DFT results

Ba₂TcH₇ in Cm (applied [001]–[010] shear of +4.5%) was studied in HSE06 hybrid DFT (remark: doubtful: the cell may not be fully relaxed), where its lowest q = 0 optical phonon frequency ν_opt (minus sign if imaginary) equals 48.24 cm-1.

Sc3FeO in Pm-3m (-1.5% biaxial strain in the (111) plane, other dimensions held) was studied in DFT (PBEsol) (remark: without LO-TO splitting), where its highest-frequency Γ mode without LO–TO splitting equals 531 cm-1.